AgAu3SnSb (Pmm2)
functional: rMS-RPBEl
density of states within about 0.4 eV of the Fermi level: 0.321 states/eV per atom

RuGa$_{2}$ (Fddd), at 3 GPa
functional: MGGAC
theoretical band gap: 0.34 eV
expt.: RuGa2 (Fddd) at ambient pressure: band gap 0.42 eV (thermal gap)

InAl3P2Sb2 (Cm), -1% biaxial strain in the (001) plane
functional: SevenNet-0 (machine-learned potential)
lowest optical phonon at the zone centre (negative if imaginary): 54.12 cm⁻¹

MgHfAg4 (Cmmm)
functional: optB88-vdW
lowest optical phonon at the zone centre (negative if imaginary): 26.15 cm⁻¹

Ni$_{2}$Ge (dinickel germanide) (P6$_{3}$/mmc)
functional: optPBE-vdW
volume: 12.1 Å³ per atom

V$_{4}$InSnC$_{2}$ (P$\bar{6}$m2)
functional: PET-MAD-S 1.6 (machine-learned potential)
remark: without LO-TO splitting
highest zone-center phonon: 643 cm⁻¹

Cu$_{2}$ZnSnS$_{2}$Se$_{2}$ (C2)
functional: SevenNet-l3i5 (machine-learned potential)
lowest optical phonon at the zone centre (negative if imaginary): 56.34 cm⁻¹

Ti$_{4}$NbWAl$_{6}$ (C2/m)
functional: PBEsol
volume: 15.7 Å³ per atom

Zn4S3Te (P-4m2)
functional: PET-OMat-S (machine-learned potential)
mean lattice thermal conductivity at 300 K: 8.867 W/(m K)
lattice thermal conductivity across the c axis at 300 K: 10.07 W/(m K)
lattice thermal conductivity along the c axis at 300 K: 6.458 W/(m K)
mean lattice thermal conductivity at 300 K with a single isotope of each element: 9.217 W/(m K)

ordered ZnSe$_{0.125}$Te$_{0.875}$ (P$\bar{4}$m2)
functional: PBEsol+D3(BJ)
volume: 26.2 Å³ per atom

Cd6SeS3Te2 (C2), +2.4% shear strain between [100] and [010]
functional: PBEsol
lowest optical phonon at the zone centre (negative if imaginary): 35.47 cm⁻¹

MgHg$_{5}$Se$_{4}$Te$_{2}$ (P3m1), ε$_{biax}$ = +1% in the (0001) plane
functional: LDA
theoretical band gap: 0.00 eV

MnCoNiTl (F-43m)
functional: HSE06
formation energy: -0.04 eV per atom

D022 VPt$_{3}$, -0.75% [110] uniaxial strain
functional: r2SCAN
remark: without LO-TO splitting
highest zone-center phonon: 194 cm⁻¹

KNaCdSnS4 (I-4)
functional: HSE06
lowest optical phonon at the zone centre (negative if imaginary): 68.40 cm⁻¹

HfZr$_{2}$N (C2), +0.5% [100] uniaxial strain
functional: PBEsol
density of states within about 0.2 eV of the Fermi level: 0.599 states/eV per atom
energy relative to the unstrained cell: 0.239 meV/atom
uniaxial stress, positive in tension: 0.863 GPa

CaCu$_{4}$Bi$_{2}$ (R$\bar{3}$m)
functional: MACE-MPA-0 (machine-learned potential)
remark: doubtful: the cell is unstable against strain in DFT
elastic constant C11: 96.55 GPa
elastic constant C12: 39.67 GPa
elastic constant C13: 42.60 GPa
elastic constant C33: 48.66 GPa
elastic constant C44: 4.54 GPa

CsRbAgSb (Ama2), +3% biaxial strain in the (001) plane
functional: PBEsol
remark: without LO-TO splitting
highest zone-center phonon: 183 cm⁻¹

LaTeF (P4/nmm)
functional: PET-MAD-S 1.6 (machine-learned potential)
volume: 23.8 Å³ per atom

Na2HgSiTe4 (I-42m)
functional: PBEsol
volume: 34.8 Å³ per atom

Ni$_{2}$AuPb (P4/mmm)
functional: r2SCAN
formation energy: 0.19 eV per atom

In$_{3}$As$_{2}$P (I$\bar{4}$m2)
functional: PBEsol
bulk modulus: 59 GPa

AlS (aluminium monosulfide) (Pnnm)
functional: PBEsol
volume: 22.6 Å³ per atom

CsBrF2 (R-3m), +0.75% biaxial strain in the (0001) plane
functional: r2SCAN
static dielectric constant: 6.8